Compound; Symmetry; Case; Functional; Remark; Result
gaseous SnCl3(NSi2H6)⁻; -; doublet, anion of: trichloro(disilylamido)tin; ωB97X-D3(BJ); -; "maximum Hirshfeld atomic spin population for Cl 0.20; Hirshfeld spin population on the disilylamido ligand 0.05"
otherwise H-covered Si(110); -; "band of the twist of SiH2 bonded to two Si (mixed with the rock of SiH3 bonded to Si; one mode per cell) at the reacting site after the step Si2H6(g) → Si2H5* + H* (at two bonded surface atoms (bare Si and bare Si)), 1.3 nm² cell"; GGA-PBEsol; the product may have lower forms; harmonic normal-mode frequency 663 cm⁻¹
thermal ALD recipe for CoSi2 that doses cobalt 2,4-pentanedionate (Co(acac)3) and then SiH2Cl2 onto the Si-terminated CoSi2(111) substrate; -; doses: 10 Pa for 2 s then 100 Pa for 10 s, with 5 s purges, acac: acetylacetonate; a mean-field microkinetic model on optB88-vdW//rev-vdW-DF2 (worse than guessing on published processes); "this model missed its lab check; growth from the precursor alone may be false; the model has no sink for the precursor's carbon, so any that stays limits growth; saturation is unsure, as dense layers rebuild the surface; no growth of CoSi2, with solid SiO2 favoured; that may be false, as this functional puts deposition too far uphill"; "net GPC (Co, 100 °C) 0.00 atoms/nm²; net GPC (Si, 100 °C) 0.00 atoms/nm²"
rutile TiO2; P42/mnm; H interstitial defect (H_i); HSE; "the host's gap is unsure; not checked against measurements"; "(+/0) donor level above the valence band 3.19 eV; (+/0) donor level below the conduction band 0.22 eV"
amorphous MoO3 with 4.1 OH per nm² (a model of molybdenum's native oxide); -; reaction O-H* + MoO2(acac)2 → O-MoO(OH)(acac)2* (MoO2(acac)2 = bis(acetylacetonato)dioxomolybdenum), 1.46 nm² cell; r²SCAN+rVV10; "not checked against measurements; one patch of a glass that a learned potential made"; E(adsorbed products) − E(separated reactants) -0.77 eV
Pca2₁ Hf0.5Zr0.5O2 with 6.25% Y on cation sites, compensated by vacancies on 1.56% of O sites; -; (111) film at -2% biaxial strain, one quasi-random Hf15Zr15Y2O63 cell; r²SCAN+rVV10; -; "effective coordination number of yttrium 6.4; mean bond distance of Y to its bonded neighbours 2.241 Å; effective coordination number of hafnium 6.7; mean bond distance of Hf to its bonded neighbours 2.117 Å; effective coordination number of zirconium 6.6; mean bond distance of Zr to its bonded neighbours 2.129 Å"
Ge-Ge bond oxidation by HO2⁻ in water (Ge cluster model Ge(GeH3)3-GeH3); -; 3 further explicit waters, etchant at 1 mol/L, multistep oxidation; PBE0-D3(BJ)/SMD//B3LYP-D4; this method missed its lab check; "Gibbs free energy of association of the separated reactants into the reactant complex at 25 °C 16.3 kJ mol⁻¹; Gibbs energy of the reaction intermediate referenced to the infinitely separated reactants (after bond scission, with no group in its place, 25 °C) 69.7 kJ mol⁻¹; Gibbs energy of the second transition state relative to the separated reactants (Ge-O forms and O-O breaks, 25 °C) 107.4 kJ/mol; ΔG of the product complex vs. separated reactants (25 °C) -296.8 kJ mol⁻¹"
a free-standing (110) film of 4 cation layers cut from rutile (P42/mnm) GeO2; -; bare; r²SCAN+rVV10; not checked against measurements; "avg. cation Bader charge, cation layer no. 1 from surface, avg. of both faces 2.52 e; avg. cation Bader charge, cation layer no. 2 from surface, avg. of both faces 2.59 e"
gas-phase dissociative electron attachment e⁻ + ZrCpF2 → ZrF2 + Cp⁻; -; -; PBE0-D3(BJ)//ωB97X-D3(BJ); "not checked against measurements; a ground state's spin is unsure"; thermodynamic energy threshold E_thr at 0 K 2.85 eV
amorphous Si3N4 surface with 4.3 NH2 nm⁻² and 4.3 NH nm⁻²; -; "reaction N-H* + Ru(EtCp)2 → N-Ru(EtCp)* + EtCpH (Ru(EtCp)2 = bis(ethylcyclopentadienyl)ruthenium) at a full inhibitor layer of CF3COOH (bound by CF3COOH + NH2* → C2O2F3* + NH3; 3.4 per nm²), less one molecule per cell,, 1.16 nm² cell"; ωB97M-V//r²SCAN+rVV10; "not checked against measurements; its edge-sharing tetrahedra may be unusually reactive; one patch of a glass that a learned potential made; the slab has a lower form"; "apparent barrier (transition state vs. separated reactants) 2.41 eV; activation barrier relative to the adsorbed state 3.39 eV; TS energy on the inhibited surface relative to that on the uninhibited surface, each at its best site 0.43 eV; E(adsorbed products) − E(separated reactants) 1.56 eV; overall reaction energy, separated reactants to separated products 2.55 eV"
gaseous GeBr; -; name: bromogermylidyne radical; B2GP-PLYP-D3(BJ)//ωB97X-D3(BJ); not checked against measurements; "vertical ionization energy 7.35 eV; AIE 7.26 eV; vertical electron affinity EA_v 1.15 eV; EA_adiab 1.32 eV; VDE of the anion 1.46 eV"
Tm-doped m-HfO2 (P21/c), 12.5 cat% Tm, with 3.12% compensating O vacancies; -; stress-free, one quasi-random Hf28Tm4O62 cell; r²SCAN+rVV10; -; "⟨ε^S⟩, static relative permittivity 16.9; lowest principal static dielectric constant at constant strain 14.7; median principal value of the static relative permittivity tensor, constant strain 17.3; largest principal static relative permittivity ε^S 18.8"
strontium and molybdenum co-doped ZrO2, monoclinic P21/c polymorph, 3.12% and 3.12% of cation sites respectively; -; stress-free, one quasi-random Zr30SrMoO64 cell; DFT-LDA; not checked against measurements; "short lattice constant of the pseudocubic cell 5.093 Å; pseudocubic lattice parameter b_pc, with a_pc ≤ b_pc ≤ c_pc 5.193 Å; longest pseudocubic axis 5.230 Å"
bare Ru(0001); -; "C atom (bonded to 2 H, N and C; C-N 1.47 Å, C-C 1.52 Å; one of 3 alike) of intact adsorbed Hf(NEtMe)4, coverage 0.63 per nm²"; PBEsol ΔSCF on r²SCAN+rVV10 geometries; not checked against measurements; core-level C 1s binding-energy shift (relative to C bonded to 2 H, N and C in gaseous Hf(NEtMe)4, after adding the adsorbate-free surface's work function) -0.33 eV
α-TeO2; -; Na interstitial defect (Na_i), with the pure elements as reservoirs; HSE; "a lower state may be missing; not checked against measurements"; "defect formation energy at mid-gap -0.70 eV; stable charge state q at midgap E_F 1 e; ΔE_f(q = +1) with the Fermi energy at the VBM -2.80 eV"
O3 adsorbed on Ni(111); -; -; detailed balance with unit sticking on optB88-vdW//rev-vdW-DF2; "the same calculation in rev-vdW-DF2 missed its lab check on binding energies; a stray imaginary mode, so a lower structure may lie near; some starts fell apart, so it may be short-lived"; "log10 of the thermal desorption rate constant k_des in s⁻¹ at 200 °C -16.0; log10 of the thermal desorption rate constant k_des in s⁻¹ at 300 °C -10.4; log10 of the thermal desorption rate constant k_des in s⁻¹ at 400 °C -6.5"